Calculated properties

crystal, case, method, remark, harmonic wavenumber [cm-1]
bare Si(001)-2×1, "gain peak (mostly the Si-H stretch of SiH bonded to Ge and two Si) in the infrared difference spectrum (after less before, reacting groups only, field normal to the surface, 20 cm-1 line width) of the step SiH3Cl(g) → SiH2Cl* + H* (at the two atoms of one dimer (bare Si and bare Ge)), slab model with a cell area of 2.4 nm²", r2SCAN+rVV10, the product may have lower forms, 2163